Calculated properties

V5Rh6Zn in Immm | r²SCAN | largest magnetic moment from the spin density integrated over an atomic sphere 0.90 Bohr magnetons
CuHg2GaSe4 in I-42m | r2SCAN+rVV10 | L* 63 | a* value 2 | b* coordinate in CIELAB colour space 7 | C* 8
Sr(SeH)I in P6_3mc | r2SCAN+rVV10 | ⟨q_Bader⟩(Sr) 1.56 e | ⟨q_Bader⟩(H) -0.06 e | ⟨q_Bader⟩(Se) -0.72 e | ⟨q_Bader⟩(I) -0.79 e
Ni4Al in Imma | r²SCAN | plasma energy ħω_p 3.80 eV | rms electron group velocity at EF 3.21 ×10⁵ m/s | product of electrical resistivity ρ and carrier mean free path λ 12.7 ×10⁻¹⁶ Ω m² | lowest Drude plasma frequency 3.46 eV | max. plasma freq. 4.24 eV | electrical resistivity times electron mean free path (ρ·λ) for transport along the best axis 10.7 ×10⁻¹⁶ Ω m²
CaTiOsO6 in C2 | r²SCAN | electron effective mass m* 13.00 m_0
SrIrPdGa2 in I-4m2 | r²SCAN | iridium 5d occupation number per atom 8.2 | normalized first moment of the occupied Ir 5d projected density of states about EF -2.55 eV | palladium 4d occupation number per atom 9.3 | normalized first moment of the occupied Pd 4d projected density of states about EF -3.54 eV | gallium 4s occupation number per atom 1.3 | normalized first moment of the occupied Ga 4s projected density of states about EF -6.72 eV
Pr2Ni2Cd in P4/mbm | r²SCAN | imaginary part of the dielectric constant due to interband transitions at 0.5 eV 94 | imaginary part of the dielectric constant due to interband transitions at 0.75 eV 60 | imaginary part of the dielectric constant due to interband transitions at 1 eV 45 | imaginary part of the dielectric constant due to interband transitions at 1.25 eV 31 | imaginary part of the dielectric constant due to interband transitions at 1.5 eV 28 | imaginary part of the dielectric constant due to interband transitions at 2 eV 23
Ca2LaSnO in P4/mmm | r²SCAN | average volume per atom 24 Å3/atom
Ba2Mg6Si3 in P-62m | r²SCAN | principal EFG component Vzz at the Ba site -2.97 ×10²¹ V/m² | asymmetry parameter of the electric field gradient at Ba 0.00 | magnitude of the Ba quadrupole coupling constant 17.0 MHz | highest Ba NQR frequency 8.48 MHz | principal EFG component Vzz at the Si site -1.97 ×10²¹ V/m² | asymmetry parameter of the electric field gradient at Si 0.16
SrNiZn2 in Cmcm | r²SCAN | optical reflectivity R at 450 nm 52 % | optical reflectivity R at 550 nm 59 % | optical reflectivity R at 633 nm 60 % | optical reflectivity R at 650 nm 60 %
La2CoIr3P4 in P-4m2 | r²SCAN | ⟨q_Bader⟩(La) 1.59 e | ⟨q_Bader⟩(Co) 0.22 e | ⟨q_Bader⟩(Ir) -0.67 e | ⟨q_Bader⟩(P) -0.35 e
Sc4Pt2In in P6_3/mmc | r²SCAN | λ at the reflectance dip 430 nm | reflectance at the dip 36 %
SrLaCuGe3 in Fmmm | r²SCAN | bulk modulus B0 70 GPa
WFe3Si2 in P4/mmm | r²SCAN | bulk modulus B0 226 GPa
LaPtSn2 in Cmcm | r²SCAN | imaginary part of the dielectric constant due to interband transitions at 3 eV 17 | imaginary part of the dielectric constant due to interband transitions at 5 eV 9.1
Ag6ReBr12 in R-3 | r2SCAN+rVV10 | D(EF) with spin-orbit interaction 0.39 per eV per atom